Computed values

We ran r2SCAN on BiCu(PO4)2 (P21/m, monoclinic) (remark: has imaginary modes) and found that its min. phonon freq. (imag. as negative) is -141 cm⁻¹.
We ran r²SCAN+rVV10 on SrGe2S5 (Fd-3m, cubic) (remark: has imaginary modes) and found that its min. phonon freq. (imag. as negative) is -25 cm⁻¹ and its high-frequency edge of the phonon DOS is 479 cm⁻¹.
We ran r²SCAN+rVV10 on Ag(NO3)2 (C2/c, monoclinic) (remark: has imaginary modes) and found that its min. phonon freq. (imag. as negative) is -19 cm⁻¹.
We ran r2SCAN on Lu2TiO5 (Cmcm) (remark: has imaginary modes) and found that its min. phonon freq. (imag. as negative) is -106 cm⁻¹, its high-frequency edge of the phonon DOS is 813 cm⁻¹ and its maximum ωLO(Γ) is 813 cm⁻¹.